Computed values

DFT-LDA predicts that the (010) surface of LaCoC (P21/c) (6.2 Å film) (remark: doubtful: it includes the strain energy of another functional's geometry) has a specific surface energy of 1.59 J/m2.
r2SCAN meta-GGA gives a (10-11)-oriented surface of CaHfO3 (calcium hafnate) (#148) (9.1 Å film) a calculated Eg (direct) of 4.200 eV.
DFT (PBEsol) gives the RhZn2Ga (11-20) surface (#194) (10.4 Å film) a density of electronic states g(E) within roughly 0.2 eV on either side of the Fermi level of 0.433 states/eV per atom.
DFT (PBEsol) predicts that Ru2NiCuAl4 (#107) has a calculated band gap of 0.00 eV.
r2SCAN+SOC predicts that the Zr2NbBi (110) surface (#123) (7.8 Å film) (remark: doubtful: it includes the strain energy of another functional's geometry) has a specific surface energy of 1.31 J/m2.
HISS predicts that the (101) surface of Sc3Ru2Al (P4/mmm) (6.1 Å film) (remark: doubtful) has a density of electronic states g(E) within roughly 0.2 eV on either side of the Fermi level of 0.498 states/eV per atom.
DFT-LDA gives a (001)-oriented film of Nb2W (about 10 Å thick) a work function Φ of 4.10 eV.
SG4 predicts that the In6PSb5 (100) surface (#12) (12.9 Å film) (remark: doubtful: it includes the strain energy of another functional's geometry) has a specific surface energy of 0.55 J/m2.
DFT (PBEsol) gives ZrCuGa (#62) a density of electronic states g(E) within roughly 0.4 eV on either side of the Fermi level of 0.695 states/eV per atom, a Hill shear modulus of 72.94 GPa, an E_VRH of 185.6 GPa, a Voigt-Reuss-Hill Poisson ratio ν_VRH of 0.273, a polycrystalline P-wave velocity of 5.479 km/s and a polycrystalline transverse sound velocity of 3.063 km/s.
TASK gives a (10-10)-oriented surface of Po (polonium) (#166) (6.9 Å film) a work function Φ of 4.45 eV.
WC predicts that Mg2Mo3O8 (#186) (remark: doubtful: it includes the strain energy of another functional's geometry) has a formation energy of -2.30 eV/atom.
r2SCAN meta-GGA predicts that Zn substituting for Mo (ZnMo) in β-molybdenum diboride (1 in 8) has a ΔE_sub of 2.84 eV.
r2SCAN meta-GGA predicts that a neutral vacancy on the Ti sublattice (VTi) in Hf3Ti2Ge3 (#193) (32-atom cell) has an average outward displacement of the defect's nearest neighbors of -0.024 Å and a max. displacement of host atoms of 0.083 Å.
HSE06 hybrid DFT gives Y10Ga3As3 (#189) a density of electronic states g(E) within roughly 0.4 eV on either side of the Fermi level of 0.458 states/eV per atom.
r2SCAN meta-GGA gives Au substituting for Cu (AuCu) in Pt2CuAl (#123) (1 in 8) a lattice parameter a of 3.973 Å, a lattice parameter c of 3.539 Å, an average nearest-neighbor distance at the 12-coordinate dopant site of 2.765 Å and a ΔV/V (per-atom volumes) of 1.554 %.
optPBE-vdW predicts that a neutral Te-on-Ge antisite (TeGe) in CoGeTe (#61) (24-atom cell) (remark: doubtful) has a cell spin magnetic moment of 0.329 μB and a maximum site-projected spin moment of 0.095 μB.